First-principles data

- AlB2-type ZrB2 [P6/mmm], Ga_B defect, 1/16 substitution: HSE06 ΔE_sub 2.9 eV
- CuHfGe2 (100) [P4/nmm], 5.6 Å slab: HSE06 WF 4.4 eV
- Ti4GeC2P [P-6m2], neutral C_i defect, 32-site supercell, all Δμ = 0 relative to the elemental phases: r²SCAN+D3(BJ) defect formation enthalpy ΔHf 2.1 eV
- SnZnNb4C2 [P-6m2], neutral V_C defect, 32-site supercell: optPBE-vdW DOS within ~0.4 eV of EF 0.591 states/eV per atom